Task: estimate the DFT (r2SCAN) result for Mo3Co2Si3 [P63/mcm].
Answer: cell volume per atom 13 Å^3/atom

Task: estimate the DFT (r2SCAN) result for BaCoAl₄ [Pmma].
Answer: cell volume per atom 21 Å^3/atom

Q: What does hybrid DFT (HSE06) give for ZnAlAsS [R3m]?
A: The cell volume per atom is 22 Å^3/atom.

Task: estimate the DFT (r2SCAN) result for BeAl₂C₂ [P3m1].
Answer: cell volume per atom 9 Å^3/atom

Task: estimate the DFT (r2SCAN) result for NaIn₃P₂Te₂ [P4̄m2].
Answer: cell volume per atom 31 Å^3/atom

Q: What does DFT (r2SCAN) give for CsMg₆Ti₁₁Cd₃ZnB₃₀ [Cm]?
A: The cell volume per atom is 12 Å^3/atom.

Q: What does r2SCAN+rVV10 give for CsPb₁₀ScHfO₂₄ [Cm]?
A: The cell volume per atom is 17 Å^3/atom.

Task: estimate the DFT (r2SCAN) result for La₄PdCu₂Si₃HCl [R3m].
Answer: cell volume per atom 21 Å^3/atom

Q: What does DFT (r2SCAN) give for AgAu₄ [I4/m]?
A: The cell volume per atom is 17 Å^3/atom.

Task: estimate the DFT (r2SCAN) result for Cs₃YAs₂ [Ibam].
Answer: cell volume per atom 44 Å^3/atom

Q: What does r2SCAN+rVV10 give for InTe₃ [P4/nmm]?
A: The cell volume per atom is 31 Å^3/atom.

Q: What does DFT (r2SCAN) give for CaTi₄Sn₃O₁₂ [P4mm]?
A: The cell volume per atom is 13 Å^3/atom.